Simulation summary

formula & system & method & combined contribution of all aluminum atoms to the net spin magnetisation [electrons] & combined contribution of all cadmium atoms to the net spin magnetisation [electrons] & combined contribution of all nitrogen atoms to the net spin magnetisation [electrons] \\
\hline
wurtzite aluminum nitride & substitutional Cd on the Al site (Cd$_\text{Al}$), 0 charge state, S = 1/2, near-C3v symmetry & r2SCAN on HSE06 geometries & 0.00 & 0.06 & 0.94 \\